First-principles data

Task: estimate the PBE0@PBE result for SiO2 (I-4).
Answer: theoretical bandgap energy 8.21 eV
Measurements on SiO2 (phase not stated) find a band gap of 9.0 eV (indirect).

Task: estimate the PBEsol result for monoclinic Hf₂TiN₃ (C2/m, #12).
Answer: average volume per atom 10.7 Å³/atom

Q: What does PBE give for the (0001) surface of hcp Zn (P63/mmc) (10.2 Å film)?
A: The mean nearest-neighbor separation is 2.626 Å, the film thickness t from the outermost nuclear positions is 7.467 Å and the shortest interatomic distance is 2.626 Å.

Task: estimate the MACE-MPA-0+D3(BJ) (machine-learned potential) result for cubic ZnCd₃O₄ (P4̄3m, #215).
Answer: ΔH_f -1.24 eV per atom